First-principles data

1. Co2Fe3NiPt6 (No. 38), at 3 GPa: GGA-PBEsol electronic density of states near the Fermi level (within about 0.4 eV) 1.018 states/eV per atom, spin polarization near EF -39.26 %, highest spin magnetic moment among all atomic sites 2.928 μB
2. C3TaTi3 (No. 63), +0.8% biaxial strain in the (010) plane: r2SCAN+SOC electronic density of states near the Fermi level (within about 0.4 eV) 0.356 states/eV per atom
3. Hf3TiSe5Te3 (P3m1), +1.6% uniaxial strain along [1-100]: r2SCAN+D3(BJ) electronic density of states near the Fermi level (within about 0.4 eV) 0.256 states/eV per atom, ΔE vs. the undeformed cell 2.045 meV per atom, longitudinal stress in uniaxial tension (+) or compression (−) 1.531 GPa
4. molybdenum monophosphide (No. 194): HSE12s+SOC electronic density of states near the Fermi level (within about 0.4 eV) 0.337 states/eV per atom
5. Cr3C2 (Pnma), at 1.5 GPa: HSE electronic density of states near the Fermi level (within about 0.4 eV) 0.380 states/eV per atom
6. PdFeOTe (Pmmn), spins parallel: r²SCAN electronic density of states near the Fermi level (within about 0.4 eV) 0.545 states/eV per atom, spin polarization near EF -17.71 %, highest spin magnetic moment among all atomic sites 3.467 μB
7. Al2Fe3Si4 (No. 63): DFT-LDA electronic density of states near the Fermi level (within about 0.4 eV) 0.308 states/eV per atom
8. HfIrMnRh (No. 111), on the lattice of HfMnRhFe: GGA-PBEsol electronic density of states near the Fermi level (within about 0.4 eV) 0.554 states/eV per atom, spin polarization near EF -7.65 %, highest spin magnetic moment among all atomic sites 3.617 μB
9. GaPdS8W4 (No. 216): GFN1-xTB (tight binding) (remark: doubtful: the average over energy may be far from the value at the Fermi level itself, and can even change the other way) electronic density of states near the Fermi level (within about 0.4 eV) 0.468 states/eV per atom
10. SnGeIn4Se8 (R3m): AM05 electronic density of states near the Fermi level (within about 0.4 eV) 0.274 states/eV per atom
11. AgAl3Au2In (No. 38): GGA-PBEsol electronic density of states near the Fermi level (within about 0.4 eV) 0.379 states/eV per atom
12. CuGa2MnPd4 (No. 123), at 6 GPa: GGA-PBEsol electronic density of states near the Fermi level (within about 0.4 eV) 0.400 states/eV per atom, highest spin magnetic moment among all atomic sites 3.649 μB
13. NbTa2W8 (No. 12), at 1.5 GPa: r²SCAN electronic density of states near the Fermi level (within about 0.4 eV) 0.405 states/eV per atom
14. Al6MnZn2 (No. 190): DFT-LDA electronic density of states near the Fermi level (within about 0.4 eV) 0.473 states/eV per atom, highest spin magnetic moment among all atomic sites 0.000 μB, spin polarization near EF 2.75 %
15. Ca2NbO3 (No. 71), on the lattice of Ca2VO3: GGA-PBEsol (remark: doubtful: a missing or small moment may come from starting with too little spin, or none) electronic density of states near the Fermi level (within about 0.4 eV) 0.437 states/eV per atom
16. C2Co5Ga (No. 71), +0.5% biaxial strain in the (001) plane: GGA-PBEsol electronic density of states near the Fermi level (within about 0.4 eV) 0.860 states/eV per atom, highest spin magnetic moment among all atomic sites 0.890 μB, ΔE vs. the undeformed cell 0.528 meV per atom, average in-plane stress (tensile positive) 1.667 GPa
17. Au8GaZn2 (No. 12): DFT-LDA electronic density of states near the Fermi level (within about 0.4 eV) 0.282 states/eV per atom
18. Cs2KRuC6N6 (Fm-3m): GGA-PBEsol electronic density of states near the Fermi level (within about 0.4 eV) 0.360 states/eV per atom, spin polarization near EF -44.50 %, highest spin magnetic moment among all atomic sites 0.650 μB
19. C14H8CuAs6O2 (No. 2), at 3 GPa: PBEsol+D3(BJ) electronic density of states near the Fermi level (within about 0.4 eV) 0.097 states/eV per atom
20. AuBa6Ni (No. 163), +0.75% shear strain between [1-100] and [0001]: r²SCAN electronic density of states near the Fermi level (within about 0.4 eV) 0.911 states/eV per atom, ΔE vs. the undeformed cell 0.059 meV per atom, tangential stress 0.049 GPa
21. IrMn (No. 123), +1.5% biaxial strain in the (001) plane, other dimensions held: HSE electronic density of states near the Fermi level (within about 0.4 eV) 0.749 states/eV per atom, spin polarization near EF -8.38 %, highest spin magnetic moment among all atomic sites 3.990 μB
22. O9Pb3RuTiZr (No. 38): GGA-PBEsol electronic density of states near the Fermi level (within about 0.4 eV) 0.221 states/eV per atom, spin polarization near EF -28.96 %, highest spin magnetic moment among all atomic sites 1.065 μB
23. TiCoSi (Pnma), +1% uniaxial strain along [100]: LAK electronic density of states near the Fermi level (within about 0.4 eV) 0.674 states/eV per atom
24. Au5Cu5Sn2 (No. 3), at 7.5 GPa: BEEF-vdW electronic density of states near the Fermi level (within about 0.4 eV) 0.274 states/eV per atom
25. C26H12Br4FeO2S12 (No. 15), +1% biaxial strain in the (001) plane: r2SCAN+D3(BJ) electronic density of states near the Fermi level (within about 0.4 eV) 0.082 states/eV per atom, spin polarization near EF -25.88 %, highest spin magnetic moment among all atomic sites 3.845 μB
26. VIn3O6 (R3), spins alternating (10-11) planes: mBEEF (remark: doubtful: the average over energy may be far from the value at the Fermi level itself, and can even change the other way) electronic density of states near the Fermi level (within about 0.4 eV) 0.320 states/eV per atom
27. WMoO5 (Pmma): rVV10 electronic density of states near the Fermi level (within about 0.4 eV) 0.472 states/eV per atom
28. BaPbPt (No. 198), on the lattice of BaPtGe: LAK (remark: doubtful: the average over energy may be far from the value at the Fermi level itself, and can even change the other way) electronic density of states near the Fermi level (within about 0.4 eV) 0.294 states/eV per atom
29. WSn2O6 (P42/mnm): DFT-LDA electronic density of states near the Fermi level (within about 0.4 eV) 0.291 states/eV per atom
30. Lu5TiZn6 (No. 71): r²SCAN electronic density of states near the Fermi level (within about 0.4 eV) 0.597 states/eV per atom, spin polarization near EF 0.37 %, GH 42.23 GPa, modulus of elasticity (Hill average) 106.8 GPa, highest spin magnetic moment among all atomic sites 1.295 μB, Poisson's ratio νH in the Hill approximation 0.265
31. As12LaOs4 (No. 204), at 9 GPa: SCAN electronic density of states near the Fermi level (within about 0.4 eV) 0.488 states/eV per atom
32. Co3FeSe4S4 (C2/m): HSE electronic density of states near the Fermi level (within about 0.4 eV) 0.324 states/eV per atom, spin polarization near EF 5.15 %, highest spin magnetic moment among all atomic sites 2.544 μB